Simulation summary

| Crystal | System | Theory | ΔE vs. the undeformed cell [meV atom⁻¹] | Direction-averaged in-plane stress σ$_{ip}$ (positive for tension) [GPa] |
|---|---|---|---|---|
| rhombohedral MoS$_{2}$ | -0.5% biaxial strain in the (0001) plane | PET-MAD-S 1.6+D3(BJ) (machine-learned potential) | 0.854 | -1.583 |
| corundum V$_{2}$O$_{3}$ | -1% biaxial strain in the (10-10) plane | MACE-MPA-0 (machine-learned potential) | 1.553 | -2.364 |